Simulation summary

Task: estimate the PBEsol with a finer k-mesh on r2SCAN+rVV10 geometries result for an MFM capacitor at V = 0 (film: Pca21 Hf0.5Zr0.5O2 (001), both electrodes: Mo (110)) (8 cation planes thick, ordered alloy, bcc Mo strained to fit the film, abrupt single-domain model, polarization counted from cubic fluorite, with W in place of the metal of the electrode's first plane at its top interface, at the top electrode) (remark: the same calculation in r2SCAN+rVV10 missed its lab check; includes any change in the interface's bonding).
Answer: n-type SBH difference between polarization states (away from minus toward the electrode) -0.46 eV

Task: estimate the r2SCAN+rVV10 result for a shorted HfO2-based FeCAP (Pca21 phase, (001) orientation) with MoSi2(001) electrodes terminated by silicon (8 cation planes thick, tetragonal MoSi2 strained to fit the film, abrupt single-domain model, polarization counted from cubic fluorite) (remark: this method missed its lab check; includes any change in the interface's bonding).
Answer: n-type SBH difference between polarization states (away from minus toward the electrode) -0.95 eV and effective screening length of the electrodes -0.065 angstrom

Task: estimate the r2SCAN+rVV10 result for a shorted capacitor of wurtzite AlN (0001) between Ti-ended TiN(111) electrodes (8 cation planes thick, rock-salt TiN strained to fit the film, abrupt single-domain model, with 1/3 N added for each outermost cation at its top interface, at the bottom electrode) (remark: this method missed its lab check; includes any change in the interface's bonding).
Answer: n-type SBH difference between polarization states (away from minus toward the electrode) -0.39 eV and effective screening length of the electrodes -0.013 angstrom

Q: What does LDA on r2SCAN+rVV10 geometries give for a shorted capacitor of wurtzite Ga0.67Sc0.33N (0001) between C-ended TiC(111) electrodes (8 cation planes thick, ordered alloy with zigzag chains of the rarer cation, rock-salt TiC strained to fit the film, single domain) (remark: the same calculation in r2SCAN+rVV10 missed its lab check; the electrode is strained by up to 6.3%; an electrode reconstructed; an interface reacted; includes any change in the interface's bonding)?
A: The n-type SBH difference between polarization states (away from minus toward the electrode) is -0.11 eV.

Task: estimate the PBEsol on r2SCAN+rVV10 geometries result for an MFM capacitor at V = 0 (film: Pca21 Hf0.5Zr0.5O2 (001), both electrodes: W (110)) (8 cation planes thick, ordered alloy, bcc W strained to fit the film, abrupt single-domain model, polarization counted from cubic fluorite, with Ta in place of the metal of the electrode's first plane at its top interface, at the top electrode) (remark: the same calculation in r2SCAN+rVV10 missed its lab check; includes any change in the interface's bonding).
Answer: n-type SBH difference between polarization states (away from minus toward the electrode) -0.05 eV

Task: estimate the LDA on r2SCAN+rVV10 geometries result for a shorted capacitor of tetragonal (P4mm) BaTiO3 (001) between Ru(0001) electrodes (11 cation planes thick, ending in BaO, hcp Ru strained to fit the film, single domain) (remark: the same calculation in r2SCAN+rVV10 missed its lab check; an interface reacted; includes any change in the interface's bonding).
Answer: n-type SBH difference between polarization states (away from minus toward the electrode) -0.11 eV

Q: What does LDA on r2SCAN+rVV10 geometries give for a shorted capacitor of polar (Pca21) Hf0.5Zr0.5O2 (001) between LaO-ended LaNiO3(001) electrodes (8 cation planes thick, ordered alloy, cubic perovskite LaNiO3 strained to fit the film, abrupt single-domain model, polarization counted from cubic fluorite) (remark: the same calculation in r2SCAN+rVV10 missed its lab check; the electrode is strained by up to 6.2%; an electrode reconstructed; includes any change in the interface's bonding)?
A: The n-type SBH difference between polarization states (away from minus toward the electrode) is 0.38 eV.

Q: What does PBEsol with a finer k-mesh on r2SCAN+rVV10 geometries give for an MFM capacitor at V = 0 (film: Pca21 Hf0.5Zr0.5O2 (001), both electrodes: TiN (111) with Ti termination) (8 cation planes thick, ordered alloy, rock-salt TiN strained to fit the film, single domain, polarization counted from cubic fluorite, with Ge in place of all the outermost cations at its top interface, at the top electrode) (remark: the same calculation in r2SCAN+rVV10 missed its lab check; an interface reacted; includes any change in the interface's bonding)?
A: The n-type SBH difference between polarization states (away from minus toward the electrode) is 0.57 eV.

Q: What does r2SCAN+rVV10 give for an MFM capacitor at V = 0 (film: Pca21 Hf0.5Zr0.5O2 (001), both electrodes: RuO2 (100) with O termination) (8 cation planes thick, ordered alloy, rutile RuO2 strained to fit the film, abrupt single-domain model, polarization counted from cubic fluorite, with 1 O removed for each outermost cation at its top interface, at the top electrode) (remark: this method missed its lab check; an electrode reconstructed; sensitive to spin; includes any change in the interface's bonding)?
A: The n-type SBH difference between polarization states (away from minus toward the electrode) is -0.14 eV and the effective screening length of the electrodes is -0.013 angstrom.

Task: estimate the spin-polarized r2SCAN+rVV10 on geometries relaxed without spin result for a short-circuited Pt(111)/wurtzite Al0.67Sc0.33N(0001)/Pt(111) capacitor (8 cation planes thick, ordered alloy with zigzag chains of the rarer cation, fcc Pt strained to fit the film, abrupt single-domain model, with Hf in place of all the outermost cations at its top interface, at the bottom electrode) (remark: the same calculation in r2SCAN+rVV10 missed its lab check; includes any change in the interface's bonding).
Answer: n-type SBH difference between polarization states (away from minus toward the electrode) -0.33 eV

Q: What does PBEsol with a finer k-mesh on r2SCAN+rVV10 geometries give for a shorted capacitor of tetragonal (P4mm) PbTiO3 (001) on SrO-ended SrRuO3(001) and under Pd(001) (17 cation planes thick, ending in TiO2, cubic perovskite SrRuO3 and fcc Pd strained to fit the film, abrupt single-domain model, at the top electrode) (remark: the same calculation in r2SCAN+rVV10 missed its lab check; sensitive to spin; a band edge is near the Fermi level in r2SCAN+rVV10, so carriers may spill into the film; carriers spilled into the film in r2SCAN+rVV10, so barriers and fields reflect a pinned band edge, not the interface; includes any change in the interface's bonding)?
A: The n-type SBH difference between polarization states (away from minus toward the electrode) is 0.85 eV.

Task: estimate the PBEsol with a finer k-mesh on r2SCAN+rVV10 geometries result for an MFM capacitor at V = 0 (film: Pca21 Hf0.5Zr0.5O2 (111), both electrodes: Ru (0001)) (6 cation planes thick, ordered alloy, hcp Ru strained to fit the film, abrupt single-domain model, polarization counted from cubic fluorite, with Pt in place of the metal of the electrode's first plane at its top interface, at the top electrode) (remark: the same calculation in r2SCAN+rVV10 missed its lab check; includes any change in the interface's bonding).
Answer: n-type SBH difference between polarization states (away from minus toward the electrode) 0.21 eV

Q: What does r2SCAN+rVV10 give for an MFM capacitor at V = 0 (film: Pca21 Hf0.5Zr0.5O2 (001), both electrodes: Rh (110)) (8 cation planes thick, ordered alloy, fcc Rh strained to fit the film, abrupt single-domain model, polarization counted from cubic fluorite) (remark: this method missed its lab check; includes any change in the interface's bonding)?
A: The n-type SBH difference between polarization states (away from minus toward the electrode) is -0.40 eV and the effective screening length of the electrodes is -0.029 angstrom.

Q: What does TASK on r2SCAN+rVV10 geometries give for a short-circuited Mo(110)/wurtzite Al0.67Sc0.33N(0001)/Mo(110) capacitor (8 cation planes thick, ordered alloy with zigzag chains of the rarer cation, bcc Mo strained to fit the film, abrupt single-domain model, with 1 N removed and 1 O added for each outermost cation at its top interface, at the bottom electrode) (remark: the same calculation in r2SCAN+rVV10 missed its lab check; includes any change in the interface's bonding)?
A: The n-type SBH difference between polarization states (away from minus toward the electrode) is -0.62 eV.

Task: estimate the PBEsol with a finer k-mesh on r2SCAN+rVV10 geometries result for a shorted capacitor of polar (Pca21) HfO2 (001) between Mo(110) electrodes (8 cation planes thick, bcc Mo strained to fit the film, abrupt single-domain model, polarization counted from cubic fluorite, with 1/2 O removed and 1/2 N added for each outermost cation at its top interface, at the bottom electrode) (remark: the same calculation in r2SCAN+rVV10 missed its lab check; includes any change in the interface's bonding).
Answer: n-type SBH difference between polarization states (away from minus toward the electrode) -0.52 eV

Task: estimate the RPBE on r2SCAN+rVV10 geometries result for a shorted capacitor of wurtzite Zn0.67Mg0.33O (0001) between Mo(110) electrodes (8 cation planes thick, ordered alloy with zigzag chains of the rarer cation, bcc Mo strained to fit the film, single domain) (remark: the same calculation in r2SCAN+rVV10 missed its lab check; the electrode is strained by up to 5.3%; an interface reacted; carriers spilled into the film in r2SCAN+rVV10, so barriers and fields reflect a pinned band edge, not the interface; includes any change in the interface's bonding).
Answer: n-type SBH difference between polarization states (away from minus toward the electrode) -0.56 eV